optB88-vdW//rev-vdW-DF2 run on SiH3CH3 dissociation into CH3 and SiH3 on the Ni-terminated (100) surface of δ-Ni2Si (lattice axes b < a < c) (remark: the same calculation in rev-vdW-DF2 missed its lab check; it probably has a faster way to split; an earlier saddle may be higher) finished: ETS − EIS, with the adsorbed reactant as initial state = 0.99 eV, saddle-point energy with respect to the gaseous reactant = -0.67 eV
rev-vdW-DF2 run on adlayer of TiCp on N/Ti-terminated TiN(100), periodic surface cell of 1.07 square nanometres (remark: not checked against measurements; lies above a mixture of thinner and denser layers in rev-vdW-DF2) finished: average formation energy per adsorbate with respect to solid Ti, CH4 gas and H2 gas, 1.9 adsorbates/nm² = 4.59 eV
RPBE run on AuCu3-type Ga3Sc (remark: not checked against measurements) finished: ballistic conductance per unit area across the (001) plane = 0.820 ×10¹⁵ S/m², ballistic conductance per unit area across the (110) plane = 0.818 ×10¹⁵ S/m², ballistic conductance per unit area across the (111) plane = 0.803 ×10¹⁵ S/m², ⟨G/A⟩ in the ballistic limit, averaged over all plane normals = 0.819 ×10¹⁵ S/m²
ωB97M-V//ωB97X-D3(BJ) run on the gas-phase dissociation TiOF⁺ → TiO + F⁺ (remark: not checked against measurements) finished: dissociation energy D_0 = 15.41 eV